First-principles data

Q: What does DFT-r2SCAN give for a-SiO2 with one OH per six Si and one extra Ir atom (charge state 0, averaged over cells) (remark: not checked against measurements; the glass is a bond-switching model; a lower path may be missing)?
A: The barrier to migrate 10 Å from its lowest site is 2.58 eV.

Task: estimate the PBEsol (partly with r2SCAN force constants) + T-matrix and Boltzmann transport result for Rh on Zn's site in wurtzite ZnO (P63mc) (neutral, 3 unpaired electrons, 1e20 defects/cm³) (remark: the same calculation in r2SCAN missed its lab check; leaves out scattering by the defect's spin or reorientation).
Answer: mean phonon-defect scattering rate (1.5 THz) 140 ns⁻¹, mean phonon-defect scattering rate (2 THz) 27 ns⁻¹, mean phonon-defect scattering rate (3 THz) 41 ns⁻¹ and mean phonon-defect scattering rate (4 THz) 43 ns⁻¹

Task: estimate the DD-PBE0 result for fluorine substituting for oxygen in amorphous gallium zinc oxide with Ga:Zn = 2:1 (O site originally coordinated by two Ga at 1.82 and 1.95 Å and one Zn at 1.98 Å) (remark: a learned potential made the glass; not checked against measurements; one site in one model).
Answer: Fermi level, counted upwards from the conduction band minimum, at which the ion takes two electrons and parts into a neutral O vacancy and a distant ion (charge +1) -0.34 eV

Q: What does HISS + transition-state theory with a kT/h prefactor give for an O-vacancy center near the dielectric/semiconductor interface of HfO2/SiO2/s-Si0.5Ge0.5(001) (strained to Si) (0.7 Å into the amorphous SiO2 from interface 1, the upper (001) face of Si0.5Ge0.5 against SiO2, total charge 0, reaction: Si-Si + H2O → Si-OH + H-Si) (remark: one path at one site in one model; not checked against measurements)?
A: The log10 of the zero-point-corrected forward rate per second (at 125 °C) is 2.5, the log10 of the zero-point-corrected forward rate per second (at 400 °C) is 7.0, the log10 of the zero-point-corrected reverse rate per second (at 125 °C) is -16.3 and the log10 of the zero-point-corrected reverse rate per second (at 400 °C) is -4.1.

Q: What does DFT-r2SCAN give for an excess Sb atom in a SiC:H dielectric with 42% H (charge q = +1, EF − E_VBM = Eg/2, mean of the per-cell minimum-energy sites) (remark: not checked against measurements; the glass is a bond-switching model; the glass settled further in some cells)?
A: The solution energy (against bulk Sb) is 2.69 eV and the solution energy (against a free Sb atom) is 0.15 eV.

Task: estimate the r2SCAN on HSE06 geometries result for a complex of a calcium-on-gallium substitution and a fluorine-on-oxygen substitution in monoclinic Ga2O3 (charge +1, spin 1/2, on the O site with 3 Ga at a mean 1.91 Å and the Ga site with 6 O at a mean 2.00 Å, about C1 symmetry, nucleus: O with 2 Ga at 1.90 to 2.07 Å and 1 Ca at 2.31 Å, with the most spin).
Answer: quadrupole coupling eQVzz/h of ¹⁷O -11.1 MHz and net spin on the atom (in its Voronoi cell) 0.703 electrons

Task: estimate the DD-r2SCAN result for a cobalt-on-titanium substitution in anatase TiO2 (overall spin moment 3 μB when the defect charge is 0, 4 μB when it is -1, metastable arrangement when it is 0) (remark: the same atoms are lower as another defect; a lower electronic state was found; such barriers missed their lab check, and real ones can be far lower).
Answer: classical capture barrier from the configuration-coordinate curves (electron capture at charge 0) 0.89 eV and Marcus capture barrier (electron capture at charge 0) 0.89 eV

Task: estimate the r2SCAN on r2SCAN+rVV10 geometries result for one triplet O2 molecule in a-SiO_x with x = 1.75 (simulation cell: Si40O70) (remark: not checked against measurements; the glass is a bond-switching model; the search can miss sites where the gas takes an electron or reacts).
Answer: barrier to permeation (highest point of the easiest path through the glass, relative to the free gas, median over 5 cells) 0.95 eV and barrier to diffusion (highest point of the easiest path through the glass, relative to the lowest site, median over 5 cells) 1.06 eV

Q: What does PW6B95-D3(BJ)//ωB97X-D3(BJ) give for the reaction of Ni(tmeda)Cl2 with Cl in the gas phase to form Ni(CH3N(CH3)CH2CHN(CH3)CH3)Cl2 + HCl (tmeda: tetramethylethylenediamine) (remark: the same calculation in ωB97M-V missed its lab check on transition metals' reaction enthalpies; spin-contaminated)?
A: The reaction enthalpy at 298 K is -79.6 kJ/mol.

Task: estimate the transition-state theory on RPBE//r2SCAN+rVV10 result for the etch step CH3F(g) → CH3 (on 1 O) + F (on 1 Al) (CH3F breaking its C-F bond) on bare α-Al2O3(1-102) slab (supercell cross-section 1.22 nm²) (remark: not checked against measurements).
Answer: log10 of the rate of crossing the barrier in s⁻¹ (from the gas at 1 Torr, per free site, 250 °C) -13.0, log10 of the rate of crossing the barrier in s⁻¹ (from the gas at 1 Torr, per free site, 600 °C) -6.9 and log10 of the rate constant of crossing the barrier in s⁻¹ (from the adsorbed state, 25 °C) -15.0

Task: estimate the LAK with a full core hole on r2SCAN geometries result for an O atom (neighbours Zn at 1.90 Å (which has 4 O), Zn at 2.01 Å (5 O), In at 2.10 Å (5 O)) in amorphous In-Zn oxide (In:Zn = 1:2) (defect-free, quenched sample 1, 1 eV broadening, energy scale calibrated to ZnO's measured peak) (remark: not checked against measurements; a learned potential made the glass).
Answer: peak cross-section of the O K-edge absorption (1st of 4 peaks) 1.03 Mb, peak cross-section of the O K-edge absorption (2nd of 4 peaks) 0.57 Mb, peak cross-section of the O K-edge absorption (3rd of 4 peaks) 0.58 Mb and peak cross-section of the O K-edge absorption (4th of 4 peaks) 0.54 Mb

Task: estimate the LAK on r2SCAN geometries result for an O atom (bonded to 2 In and 2 Zn; 2.99 Å from the defect) at an O vacancy holding one H (charge -1; as H on metal; the missing O was bonded to 2 In and 2 Zn; nearest metals In at 1.7 Å, In at 2.1 Å, Zn at 2.3 Å, Zn at 2.3 Å and In at 3.2 Å) in amorphous phase of In-Ga-Zn-O with 4:2:3 cation stoichiometry (remark: such values missed their lab check; a learned potential made the glass; metals trap two of the electrons, and in HSE06 such forms are almost never as stable as charge +1).
Answer: quadrupole coupling C_Q of ¹⁷O -0.81 MHz

Task: estimate the DD-PBE0 on HSE06 geometries result for B on Si's site next to P on Si's site in Si2N2O (Cmc21) (charge -1, spin 1/2, about C1 symmetry, nucleus: N with 1 B at 1.59 Å, 1 P at 1.68 Å and 1 Si at 1.74 Å, 1.68 Å from the atom with the most spin) (remark: this charge is never the stable one).
Answer: isotropic ¹⁴N hyperfine coupling a 82.4 MHz, axial ¹⁴N hyperfine coupling b (A∥ = a + 2b) 5.77 MHz, quadrupole coupling eQVzz/h of ¹⁴N -2.24 MHz and net spin on the atom (in its Voronoi cell) 0.120 electrons

Q: What does DFT-r2SCAN give for an O atom (bonded to 1 In and 3 Zn; 2.99 Å from the defect) at an O vacancy holding two H (charge +2; as one H on metal and a hydroxyl; the missing O was bonded to 2 In and 2 Zn; nearest metals Zn at 1.9 Å, In at 2.1 Å, Zn at 2.6 Å, In at 3.0 Å and In at 3.6 Å) in amorphous In-Zn oxide (In:Zn = 1:1) (remark: such values missed their lab check; a learned potential made the glass; the sign means little, as η is near 1)?
A: The quadrupole coupling C_Q of ¹⁷O is 2.45 MHz and the field-gradient asymmetry η is 1.

Q: What does DFT-r2SCAN give for an iridium-on-aluminum substitution in zinc-blende AlP?
A: The distance from the Ir atom to its nearest neighbour, P (charge +2) is 2.29 Å, the displacement of the Ir atom from the lattice site (charge +2) is 0.04 Å, the distance from the Ir atom to its nearest neighbour, P (charge +1) is 2.31 Å and the displacement of the Ir atom from the lattice site (charge +1) is 0.05 Å.

Q: What does r2SCAN with a full core hole give for an O atom (neighbours Ga at 1.82 Å (which has 4 O), Ga at 1.86 Å (4 O), Zn at 1.91 Å (3 O); 3.62 Å from the defect) at an O vacancy (charge 0; the missing O was bonded to 2 Ga and 1 Zn; nearest metals Ga at 0.9 Å, Ga at 2.0 Å, Zn at 2.2 Å, Zn at 2.9 Å and Ga at 3.2 Å) in amorphous phase of In-Ga-Zn-O with 2:3:1 cation stoichiometry (broadened by 1 eV, energy scale aligned to the experimental peak of ZnO) (remark: not checked against measurements; a learned potential made the glass; includes a lasting rearrangement of the glass)?
A: The peak cross-section of the O K-edge absorption (the only peak) is 1.29 Mb.

Q: What does harmonic transition-state theory on optB88-vdW//rev-vdW-DF2 give for N2H4* → 2 NH2* on Cp-precovered Rh(211) (1.7 Cp/nm²) (1.78 nm² surface supercell) (remark: the same calculation in rev-vdW-DF2 missed its lab check on clean surfaces' barriers; the search may have missed a lower arrangement of the layer; any barrier to entering the layer is left out)?
A: The log10 of the reaction probability per collision from the gas (300 °C, if the layer doesn't block it) is 0.0.

Q: What does r2SCAN+rVV10//rev-vdW-DF2 give for the reaction Si2H6* → 2 SiH3* on Si-terminated TaSi2(10-12) precovered with 15.7 F per nm² (cell cross-section 1.53 nm^2) (remark: the same calculation in rev-vdW-DF2 missed its lab check on clean surfaces' barriers; the surface itself rearranges; the layer rearranges into a lower form than its reference; it may split as it lands; the layer has a lower arrangement that the search missed; the barrier may be too high, as the path starts above the reactants' lowest state; counts from the reactant's rearranged layer; the top may be too high, as its layer is in a higher form than the reactant's; the search may have missed a lower arrangement of the layer; may include a further rebuilding of the surface; a lower path, on which other bonds change too, may exist)?
A: The activation barrier from the adsorbed reactant is 1.76 eV.

Q: What does DD-PBE0 on HSE06 geometries give for Tc on Al's site in wurtzite AlN (P63mc) (charge +2, spin 1, about C3v symmetry, nucleus: N with 1 Tc at 1.94 Å and 3 Al at 1.96 Å, 1.94 Å from the atom with the most spin)?
A: The isotropic ¹⁴N hyperfine coupling a is -1.00 MHz, the axial ¹⁴N hyperfine coupling b (A∥ = a + 2b) is -1.86 MHz, the quadrupole coupling eQVzz/h of ¹⁴N is 1.49 MHz and the net spin on the atom (in its Voronoi cell) is 0.106 electrons.

Q: What does PBEsol on r2SCAN+rVV10 geometries give for a shorted capacitor of wurtzite Zn0.67Mg0.33O (0001) between Al-ended RhAl(001) electrodes (8 cation planes thick, ordered alloy with zigzag chains of the rarer cation, CsCl-type RhAl strained to fit the film, single domain) (remark: the same calculation in HSE06 missed its lab check; the electrode is strained by up to 5.8%; an interface reacted; a band edge is near the Fermi level in r2SCAN+rVV10, so carriers may spill into the film)?
A: The electron barrier (interface that the polarization points away from) is -0.90 eV, the electron barrier (interface that the polarization points toward) is -0.38 eV, the hole barrier (interface that the polarization points away from) is 2.51 eV and the hole barrier (interface that the polarization points toward) is 1.99 eV.

Task: estimate the PBEsol on rescaled r2SCAN geometries result for interstitial S in TaN (P-6m2) (S takes a site of N and pushes that atom out, under 1 bar of S2, if no compound forms) (remark: not checked against measurements; the small cell strains the interstitial, raising its energy).
Answer: log10 of the solubility in S atoms per host atom (100 °C) -84.7, log10 of the solubility in S atoms per host atom (400 °C) -49.2 and log10 of the solubility in S atoms per host atom (800 °C) -32.7

Task: estimate the PBEsol on r2SCAN geometries result for an extra Ga atom in amorphous W39Si23N38 (relaxed from the largest voids, mean over sites) (remark: not checked against measurements; a learned potential made the glass; the glass settled further at some sites).
Answer: solution energy (against bulk Ga) -0.27 eV

Q: What does r2SCAN-D4//ωB97X-D3(BJ) give for the product complex (PC) of the gas-phase protolysis reaction Hf(N(CH3)2)4 + N2H4 → Hf(N(CH3)2)3(NH2NH) + HN(CH3)2 (spin multiplicity 1) (remark: not checked against measurements)?
A: The enthalpy at 298 K relative to the separated reactants is -86.1 kJ/mol.

Q: What does HSE06-D3(BJ)//r2SCAN+rVV10 give for the etch step (*Ge)(*Si)SiCl2 + Cl(g) → (*Ge)SiCl3 + *Si• (Cl• breaking the Si-Si back bond; once the site has reacted with 1 Cl2; Ge in place of one of the site's Si neighbours) on Cl-terminated Si(100)-(2×1) (one Cl per dimer atom) (supercell cross-section 1.18 nm²) (remark: not checked against measurements; includes the strain of a crowded layer; other bonds change too; without the halogen atom's spin-orbit coupling)?
A: The reaction energy (from the separated reactants to the product) is -1.99 eV.

Task: estimate the RPBE result for the Σ7 (321) symmetric tilt boundary about [-111] in CsCl-type RuAl with manganese in place of ruthenium (areal solute density 1.0 atoms/nm²) (remark: not checked against measurements).
Answer: segregation energy from the same sort of site in bulk RuAl (negative if bound) (most stable site) -0.18 eV

Q: What does DFT-HSE06 give for cation-anion co-doped m-HfO2 (P21/c), La on 6.25% of cation sites, H on 3.12% of anion sites (relaxed lattice parameters and positions (zero stress), one Hf30La2O62H2 SQS, no configurational averaging) (remark: not checked against measurements)?
A: The mean optical permittivity is 4.28.

Q: What does r2SCAN+rVV10 give for the etch step SF6(g) → F (on 1 Si) + SF5 (near the surface, with no covalent bond to it), with the surface's N-Si and N-Si parted (SF6 breaking its S-F bond) on bare β-Si3N4(10-10) (1.32 nm² cell)?
A: The highest occupied level of the slab (before the step, relative to vacuum) is -5.13 eV, the lowest unoccupied level of the slab (before the step, relative to vacuum) is -3.27 eV and the change in the cell's outward dipole (with the products adsorbed, from the surface before the step) is 0.06 e Å.

Q: What does PBE0-D3(BJ)//ωB97X-D3(BJ) give for the gas-phase dissociative ionization e⁻ + AsMe2(NEtMe) → AsMe2⁺ + NEtMe + 2 e⁻ (remark: not checked against measurements)?
A: The thermochemical threshold energy at 0 K is 10.13 eV.

Task: estimate the DFT-r2SCAN result for Ga interstitial near the amorphous Al2O3/amorphous InGa3Zn2O8 interface (1.3 Å into the amorphous InGa3Zn2O8 from interface 1, bonded to 4 O at charge +3, bonded to 1 Ga + 3 O at charge +1) (remark: one site in one model; includes a wider rearrangement of the stack; the defect moves or rebonds away from this site; not converged with the cell's size; an unsure charge correction; the same calculation in HSE06 missed its lab check).
Answer: effective correlation energy U (charge +2) -2.13 eV

Task: estimate the PBEsol + non-self-consistent spin-orbit coupling on rescaled r2SCAN geometries result for an isolated 1.09 nm thick (112) slab of NbP (#109) ([11-1] transport at 300 K, asymmetrically terminated film of 10 atomic planes, Nb-terminated top side decorated with ordered N adatoms at an areal density of 3.4 nm⁻²) (remark: not checked against measurements; functionals differ widely on its moments).
Answer: ballistic conductance per width (Fermi level shifted by -0.2 eV) 1.53 G₀/nm, ballistic conductance per width (Fermi level shifted by -0.1 eV) 2.00 G₀/nm, ballistic conductance per width (Fermi level shifted by +0.1 eV) 2.84 G₀/nm and ballistic conductance per width (Fermi level shifted by +0.2 eV) 3.10 G₀/nm

Task: estimate the DD-RSH-CAM result for vanadium (V, which isn't a vacancy) on Ge's site in rutile GeO2 (P42/mnm) (remark: less sure for a partly filled d or f shell; the host's gap may be too wide; this method missed its lab check).
Answer: transition level above valence band (+1/0) 0.99 eV, transition level below conduction band (+1/0) 4.21 eV, transition level above valence band (0/-1) 3.03 eV and transition level below conduction band (0/-1) 2.16 eV

Q: What does PBEsol on HSE06 geometries give for an O vacancy with added 2 H (charge +4; 1.0 Å into the amorphous InGaZn4O7 from the interface; nearest its centre are In at 2.1 Å, H at 2.1 Å and O at 2.3 Å) in a stack of bilayer of a-HfO2 on top of a-InGaZn4O7 (remark: atoms' shifts narrowly missed their lab check; one small model of the interface; includes a wider rearrangement of the stack; the passivant doesn't stay bonded at the defect)?
A: The initial-state In 3d binding-energy shift caused by the defect (one atom 2.1 Å from the defect's centre) is 1.06 eV, the initial-state O 1s binding-energy shift caused by the defect (one atom 2.3 Å from the defect's centre, the lower in value of 2 sorts there) is 1.15 eV, the initial-state O 1s binding-energy shift caused by the defect (one atom 2.3 Å from the defect's centre, the higher in value of 2 sorts there) is 1.78 eV, the initial-state O 1s binding-energy shift caused by the defect (one atom 2.5 Å from the defect's centre) is 1.71 eV, the initial-state Zn 2p binding-energy shift caused by the defect (one atom 2.6 Å from the defect's centre) is 0.91 eV and the initial-state Zn 2p binding-energy shift caused by the defect (one atom 2.8 Å from the defect's centre) is 0.66 eV.